1. ZnInAsTe (space group R3m): r2SCAN with spin-orbit coupling linear-in-k spin-splitting parameter of the conduction band edge from r²SCAN 0.751 eV Å, Rashba contribution to the spin texture at the conduction band edge (r2SCAN) 100 %, single-axis share of the spin texture at the conduction band minimum in r²SCAN 50 %, overall single-axis fraction of the CBM spin texture (r2SCAN) 50 %, valley splitting at the valence band maximum (r2SCAN) 0.000 meV